{"formula": "rhombohedral CsK2LaCl6", "sg": "R3, No. 146", "xc": "r2SCAN+rVV10", "distance to the next valence band [eV]": 0.01}
{"formula": "monoclinic SrSnGe2S6", "sg": "C2/c, No. 15", "xc": "r2SCAN+rVV10", "electron density of states mass [m_e]": 1.6, "effective density of conduction states at 300 K [per cm³]": 5.2e+19, "distance to the next conduction band [eV]": 0.10, "hole mass [m_e]": 1.6, "hole density of states mass [m_e]": 3.4, "effective density of valence states at 300 K [per cm³]": 1.6e+20}
{"formula": "YAuZnIn", "sg": "F-43m", "xc": "r²SCAN", "electrons per atom (filled shells, Y 4d)": 2.5, "band centre from the Fermi level (filled shells, Y 4d) [eV]": -2.98, "electrons per atom (filled shells, Au 5d)": 9.6, "band centre from the Fermi level (filled shells, Au 5d) [eV]": -5.32, "electrons per atom (filled shells, Zn 3d)": 10, "band centre from the Fermi level (filled shells, Zn 3d) [eV]": -7.95}
{"formula": "hexagonal EuAuP", "sg": "P6_3/mmc, No. 194", "xc": "r²SCAN", "log moment slope with log volume": 0.02, "hydrostatic bulk modulus [GPa]": 73.6}
{"formula": "rhombohedral Sc8AsTe4Se3", "sg": "R-3m, No. 166", "xc": "r²SCAN", "mean interband ε2 from 800 to 2500 nm": 15}
{"formula": "cubic MgVRhIr", "sg": "F-43m, No. 216", "xc": "r²SCAN", "states at the Fermi level per eV per atom of its element (V 3d)": 2.09, "states at the Fermi level per eV per atom of its element (Rh 4d)": 0.74, "states at the Fermi level per eV per atom of its element (Ir 5d)": 0.50}
{"formula": "monoclinic Tl3BiPu2Te6", "sg": "C2/m, No. 12", "xc": "r2SCAN+rVV10", "field gradient Vzz (Bi) [×10²¹ V/m²]": -11.4, "field gradient's asymmetry (Bi)": 0.30, "quadrupole coupling size (Bi) [MHz]": 117, "highest NQR line (Bi) [MHz]": 19.3}
{"formula": "V2Ir3Al", "sg": "P4/mmm", "xc": "r²SCAN", "bulk modulus [GPa]": 262}
{"formula": "triclinic La2Bi7O14", "sg": "P1, No. 1", "xc": "r2SCAN+rVV10", "hole density of states mass [m_e]": 4.9, "effective density of valence states at 300 K [per cm³]": 2.7e+20, "distance to the next valence band of its spin [eV]": 0.25}
{"formula": "monoclinic C8H13I2NO", "sg": "P2_1, No. 4", "xc": "r2SCAN+rVV10", "electron effective mass [electron masses]": 5.50}
{"formula": "monoclinic Sr2PbMnO6", "sg": "P2_1/c, No. 14", "xc": "r2SCAN+U", "mean Bader basin volume (Sr) [Å³]": 15.7, "mean Bader basin volume (Pb) [Å³]": 13.0, "mean Bader basin volume (Mn) [Å³]": 6.8, "mean Bader basin volume (O) [Å³]": 12.9}
{"formula": "triclinic Na4CuMo3O12", "sg": "P-1, No. 2", "xc": "HSE", "sizes of the largest moments within atomic spheres (Cu) [μB]": 0.76}
{"formula": "KGa(PO4)F", "sg": "Pna21", "xc": "r2SCAN shifted to the HSE06 gap", "refractive index at long wavelengths": 1.57, "electronic permittivity": 2.46, "refractive index at 589 nm": 1.58, "birefringence at long wavelengths": 0.008, "birefringence at 589 nm": 0.008, "Abbe number": 82}
{"formula": "trigonal Li3Nb6O11", "sg": "P-3m1, No. 164", "xc": "r²SCAN", "field gradient Vzz (Nb) [×10²¹ V/m²]": -4.81, "field gradient's asymmetry (Nb)": 0.10, "quadrupole coupling size (Nb) [MHz]": 37.2, "highest NQR line (Nb) [MHz]": 6.20}
{"formula": "triclinic C24H12B2N4S4", "sg": "P-1, No. 2", "xc": "r2SCAN+rVV10", "electron mass (at 7° from c) [m_e]": 0.84, "electron mass (at 15° from [11−1]) [m_e]": 7.7}
{"formula": "orthorhombic ScNiB2", "sg": "Pnma, No. 62", "xc": "r²SCAN", "unscreened plasma energy of free electrons [eV]": 3.43, "least unscreened plasma energy over polarisations [eV]": 3.12, "lowest plasmon [eV]": 19.34, "plasmonic quality −ε1/ε2 at 633 nm": 0.42, "sunlight absorbed by an opaque piece [%]": 41, "daylight through a 10 nm film [%]": 30}